DFT results

Si36F8O68 model of FSG (SiOF) containing 7 atom % F, reaction Si-O + HCl → Si-Cl + H-O of one molecule with one Si-O bond, at one 1.62 Å bond picked for a low product, with the attacked Si bonded to 1 F and 3 O, and the leaving O to 2 Si at an angle of 135° to the bond by r²SCAN+rVV10 (remark: the glass is a bond-switching model) => zero-point energy correction to the pre-reaction complex energy (relative to the free gas and the empty glass) 0.03 eV, zero-point energy correction to the transition-state energy relative to the free gas and the empty glass 0.01 eV, ZPE correction to the reaction energy (from the gas-phase molecule and pristine glass) 0.14 eV
porous carbon-doped oxide (SiCOH) with a methyl-to-silicon ratio of 2:3 (Si27C18O45H54 supercell), reaction Si-CH3 + H2O → Si-OH + CH4 of one molecule with one Si-CH3 bond, one bond selected for low E_TS, r = 1.83 Å, θ(Si–C–X) = 110°/110°/112°, nearest neighbors of attacked Si: 3 O and 1 C, of leaving C: 3 H and 1 Si by r²SCAN+rVV10 (remark: the glass is a bond-switching model) => zero-point energy correction to the pre-reaction complex energy (relative to the free gas and the empty glass) 0.06 eV, zero-point energy correction to the transition-state energy relative to the free gas and the empty glass -0.02 eV, ZPE of products minus ZPE of reactants (free gas and empty glass as reactants, by-product removed to the gas phase) 0.03 eV
hydrogenated amorphous silicon carbonitride (SiCN:H) with 21% H (modelled as Si46N32C26H28), reaction Si-C + HF → Si-F + H-C of one molecule with one Si-C bond, at one 2.03 Å bond picked for a low transition state, with the attacked Si bonded to 2 N and 2 C, and the leaving C to 4 Si at angles of 112°, 121° and 131° to the bond by r²SCAN+rVV10 (remark: the glass is a bond-switching model; this glass's gap and easiest reactions may be those of defects) => zero-point energy correction to the pre-reaction complex energy (relative to the free gas and the empty glass) 0.05 eV, zero-point energy correction to the transition-state energy relative to the free gas and the empty glass -0.06 eV, ZPE correction to the reaction energy (from the gas-phase molecule and pristine glass) 0.14 eV
phosphosilicate glass with one P to eight Si (modelled as Si32P4O74), reaction P-O + HCl → P-Cl + H-O of one molecule with one P-O bond, at one 1.56 Å bond picked as typical, with the attacked P bonded to 4 O, and the leaving O to 1 P and 1 Si at an angle of 144° to the bond by r²SCAN+rVV10 (remark: the glass is a bond-switching model) => zero-point energy correction to the pre-reaction complex energy (relative to the free gas and the empty glass) 0.06 eV, ZPE correction to the reaction energy (from the gas-phase molecule and pristine glass) 0.14 eV